Computed values

We ran PBEsol on MgZnSe₂ in R3m and found that its hole mass (harmonic mean over directions) is 0.331 m_e, its shear modulus (Hill average) is 19.78 GPa, its Young's modulus (Hill average) is 53.03 GPa, its elastic constant C11 is 87.88 GPa and its elastic constant C12 is 40.69 GPa.

We ran PBE on YGa₃ in Pm-3m and found that its Poisson's ratio (Hill average) is 0.266, its longitudinal speed of sound in a polycrystal is 4.278 km/s, its transverse speed of sound in a polycrystal is 2.415 km/s and its elastic Debye temperature is 296.0 K.